PBE gives Pb2SnTiO6 [Pmm2] (+1.6% biaxial strain in the (001) plane, other dimensions held) an E_strained − E_unstrained of 5.113 meV/atom and a ⟨σ_∥⟩ (tension positive) of 3.672 GPa.
PET-OMAD-S (machine-learned potential) gives AlWN₂ [P3m1] (under biaxial strain of +2.4% in the (0001) plane, other dimensions fixed) an E_strained − E_unstrained of 22.74 meV/atom and a ⟨σ_∥⟩ (tension positive) of 11.56 GPa.
WC gives LuLi₂Cl₅ [I4/m] (ε_[110] = -0.75%, uniaxial) an E_strained − E_unstrained of 0.098 meV/atom and a uniaxial stress (tension positive) of -0.190 GPa.
MACE-MPA-0 (machine-learned potential) gives AgNbO3 [P4/mbm] (+1% biaxial strain in the (001) plane) an E_strained − E_unstrained of 2.294 meV/atom and a ⟨σ_∥⟩ (tension positive) of 2.849 GPa.
MACE-MPA-0 (machine-learned potential) gives B1 ZrN (+1.5% biaxial strain parallel to (001)) an E_strained − E_unstrained of 8.705 meV/atom and a ⟨σ_∥⟩ (tension positive) of 7.311 GPa.
EAM (force field) gives CoAl [P213] (+4.5% biaxial strain in the (111) plane, other dimensions held) an E_strained − E_unstrained of 49.01 meV/atom and a ⟨σ_∥⟩ (tension positive) of 14.68 GPa.
PET-OMat-S (machine-learned potential) gives Ca5Ge3H [I4/mcm] (+6.75% shear strain between [100] and [001]) an E_strained − E_unstrained of 11.24 meV/atom and a shear stress of 2.198 GPa.
CHGNet 0.3.0 (machine-learned potential) gives TiMoN2 [P-6m2] (-1% biaxial strain in the (0001) plane) an E_strained − E_unstrained of 2.588 meV/atom and a ⟨σ_∥⟩ (tension positive) of -4.733 GPa.
PET-OMat-S (machine-learned potential) gives orthorhombic Co₂P (+1.2% biaxial strain parallel to (100)) an E_strained − E_unstrained of 2.817 meV/atom and a ⟨σ_∥⟩ (tension positive) of 3.360 GPa.
PBEsol gives TiGeSiO₆ [P2] (-1% biaxial strain parallel to (001)) an E_strained − E_unstrained of 1.534 meV/atom and a ⟨σ_∥⟩ (tension positive) of -1.290 GPa.
PET-OMat-S (machine-learned potential) gives cubic CsPbBr3 [Pm-3m] (+2% biaxial strain in the (111) plane, other dimensions held) an E_strained − E_unstrained of 4.112 meV/atom and a ⟨σ_∥⟩ (tension positive) of 0.730 GPa.
GFN1-xTB (tight binding) predicts that an isolated sheet of CuI (uniaxial strain ε_yy = -3%, y in-plane and ⊥ shortest lattice vector) has an E_strained − E_unstrained of 3.538 meV/atom and a uniaxial membrane stress (negative in compression) of -0.789 N/m.
rigid-ion Morse (force field) gives α-LiAlO2 [R-3m] (+1.6% uniaxial strain along [1-100]) an E_strained − E_unstrained of 2.152 meV/atom and a uniaxial stress (tension positive) of 5.373 GPa.
PET-OMat-S (machine-learned potential) gives ordered Al₀.₇₅In₀.₂₅N [P6₃mc] (under biaxial strain of +3% in the (0001) plane, other dimensions fixed) an E_strained − E_unstrained of 25.96 meV/atom and a ⟨σ_∥⟩ (tension positive) of 10.95 GPa.
PBEsol gives In₃PAs₂ [Pmm2] (-1% biaxial strain parallel to (001)) an E_strained − E_unstrained of 1.354 meV/atom and a ⟨σ_∥⟩ (tension positive) of -0.807 GPa.
PET-MAD-S 1.6 (machine-learned potential) gives In₂NAs [R3m] (+3% biaxial strain parallel to (11-20)) an E_strained − E_unstrained of 17.28 meV/atom and a ⟨σ_∥⟩ (tension positive) of 4.024 GPa.
PBEsol gives K2TaNbO6 [Pm] (-2.25% biaxial strain in the (001) plane, other dimensions held) an E_strained − E_unstrained of 18.88 meV/atom and a ⟨σ_∥⟩ (tension positive) of -11.40 GPa.
PBEsol predicts that PdNa₂C₂ [P-3m1] (under biaxial strain of +2% in the (0001) plane, other dimensions fixed) has an E_strained − E_unstrained of 2.718 meV/atom and a ⟨σ_∥⟩ (tension positive) of 1.227 GPa.
PET-OMat-S (machine-learned potential) gives ordered Hf₀.₄Ti₀.₆N [C2/m] (ε_[001] = +0.75%, uniaxial) an E_strained − E_unstrained of 0.601 meV/atom and a uniaxial stress (tension positive) of 2.395 GPa.
SevenNet-l3i5 (machine-learned potential) predicts that SnPbK₂O₃ [C2] (+2% biaxial strain parallel to (001)) has an E_strained − E_unstrained of 1.801 meV/atom and a ⟨σ_∥⟩ (tension positive) of 0.615 GPa.
non-SCC DFTB (tight binding) predicts that SiO₂ [Imma] (-0.8% biaxial strain parallel to (100)) has an E_strained − E_unstrained of 1.300 meV/atom and a ⟨σ_∥⟩ (tension positive) of -1.430 GPa.
MACE-MPA-0 (machine-learned potential) predicts that PtCoFe₂ [Amm2] (ε_[001] = -1.5%, uniaxial) has an E_strained − E_unstrained of 1.146 meV/atom and a uniaxial stress (tension positive) of -1.827 GPa.
LDA predicts that α-Sn₂P₂O₇ (-0.5% biaxial strain parallel to (001)) has an E_strained − E_unstrained of 0.218 meV/atom and a ⟨σ_∥⟩ (tension positive) of -0.493 GPa.
PET-OMat-S (machine-learned potential) gives Ti₃C₂ [R3m] (+1% biaxial strain parallel to (0001)) an E_strained − E_unstrained of 2.916 meV/atom and a ⟨σ_∥⟩ (tension positive) of 3.889 GPa.
PBE gives an isolated sheet of Hf₃Se₅Te (-0.8% uniaxial strain along the shortest lattice vector) an E_strained − E_unstrained of 0.565 meV/atom and a uniaxial membrane stress (negative in compression) of -0.511 N/m.
PET-OMat-S (machine-learned potential) predicts that Ni₂PdPtFe₄ [Pmm2] (-3% biaxial strain parallel to (100)) has an E_strained − E_unstrained of 6.773 meV/atom and a ⟨σ_∥⟩ (tension positive) of -0.417 GPa.
PET-MAD-S 1.6 (machine-learned potential) gives InTlN₂ [P3m1] (+1% biaxial strain parallel to (10-10)) an E_strained − E_unstrained of 2.001 meV/atom and a ⟨σ_∥⟩ (tension positive) of 1.873 GPa.
r2SCAN gives Y2Sc2AlInN6 [P2/m] (-4.5% biaxial strain in the (001) plane, other dimensions held) an E_strained − E_unstrained of 85.89 meV/atom and a ⟨σ_∥⟩ (tension positive) of -26.94 GPa.
PBE gives Al₃Ba₃SiGe₂ [R32] (+3% biaxial strain parallel to (0001)) (remark: doubtful) an E_strained − E_unstrained of 16.78 meV/atom.
PBE+D3(BJ) predicts that Sb₂Se₂Te [R3m] (+1% biaxial strain parallel to (0001)) has an E_strained − E_unstrained of 1.413 meV/atom and a ⟨σ_∥⟩ (tension positive) of 0.823 GPa.
PET-OMAD-S (machine-learned potential) predicts that an isolated sheet of SnTiSSe₃ (+1% uniaxial strain along the shortest lattice vector) has an E_strained − E_unstrained of 0.655 meV/atom and a uniaxial membrane stress (negative in compression) of 0.537 N/m.
PET-MAD-S 1.6 (machine-learned potential) gives PbSb2O6 [P-31m] (+1.5% biaxial strain in the (11-20) plane) an E_strained − E_unstrained of 3.287 meV/atom and a ⟨σ_∥⟩ (tension positive) of 2.321 GPa.